Simulation summary

| Compound | System | Method | Remark | W 4f7/2 XPS peak position on a Fermi-referenced binding-energy scale calibrated with one measured line [eV] | W 4f7/2 core-level shift with respect to the substrate line [eV] |
|---|---|---|---|---|---|
| clean (110) surface of tungsten | surface W atom (bonded to 10 W, and to F of the adsorbate; 0.1 Å above the adsorbate-free surface's top heavy atom; one of 5 alike) beside reacted ClF3 (split into Cl (on W) and 3 × F (on W)), adsorbed at a surface density of 0.88 × 10¹⁴ per cm² | RPBE ΔSCF on r2SCAN+rVV10 geometries | its lab check passed, but had no case like this; other products may be lower | 31.37 | -0.02 |